Computed values

NaCrSnO4 [Pmc21] was studied in r2SCAN, where its magnetic moment equals 0.00 μB per atom.
Mg₄ZrN₄ (magnesium zirconium nitride) [P2/c, no. 13] was studied in HSE06, where its theoretical least direct gap equals 2.70 eV.
BeSnF₄ (beryllium tin fluoride) [Cm, no. 8] was studied in r²SCAN+rVV10, where its magnetic moment equals 0.00 μB per atom.
Within HSE06, La₂TeS₂ [P-3m1, no. 164] is found to have a theoretical band gap of 2.60 eV.
Within r2SCAN, Ru3B2 [P-62m] is found to have a formation energy of -0.24 eV per atom.
A (21-30) slab of YPt₂B (yttrium platinum boride) [P6₂22, no. 180] was studied in r2SCAN, where its surface energy equals 1.83 J/m².
Na₄Ge₂Se [Fd-3m, no. 227] was studied in HSE06, where its theoretical least direct gap equals 2.19 eV and its theoretical band gap with spin-orbit coupling equals 2.09 eV.
Within r2SCAN, HgBeSiO₄ [I-4, no. 82] is found to have a magnetic moment of 0.00 μB per atom.
Within r2SCAN, Lu₂Zn₆Th₂O₆S₇ [P-4m2, no. 115] is found to have a magnetic moment of 0.00 μB per atom.
Within HSE06, PbGa₂O₄ (lead gallium oxide) [Ama2, no. 40] is found to have a theoretical least direct gap of 4.48 eV, a theoretical band gap with spin-orbit coupling of 4.18 eV, a density of 6.40 g/cm³ and an energy above competing phases of 11 meV/atom.
Ca2YAgAsBr5 [R-3m] was studied in r²SCAN+rVV10, where its bulk modulus equals 22 GPa.
A (001) slab of Pb₂BeSi₂O₇ [P-42₁m, no. 113] was studied in the study of adsorption in HSE06+D4 (starting from r²SCAN's structures), where its adsorption energy of H2O by HSE06+D4 equals -0.63 eV.